Au₃Pt (Pm3̄m, no. 221), on the lattice of Ru3Pt / PBE / mean nearest-neighbour distance: 2.716 angstrom / mean distance between the gold site and the 12 closest atoms: 2.716 angstrom
ordered Ge₀.₇₅Si₀.₂₅ (P4̄m2, no. 115), +1.5% shear strain between [100] and [001] / PBEsol / mean nearest-neighbour distance: 2.418 angstrom / distance from germanium to the closest atom in its first coordination shell: 2.407 angstrom / d_max from Ge to its first coordination shell: 2.460 angstrom
AlMnY (P4/nmm, no. 129), on the lattice of YMnSi / PBEsol / mean nearest-neighbour distance: 2.594 angstrom / mean distance between the aluminum site and the 4 closest atoms: 2.454 angstrom
Fe₃Zr₂Ge (P6₃/mmc, no. 194), +3% uniaxial strain along [0001], other dimensions held / PBE / mean nearest-neighbour distance: 2.624 angstrom / distance from iron to the closest atom in its first coordination shell: 2.424 angstrom / d_max from Fe to its first coordination shell: 3.019 angstrom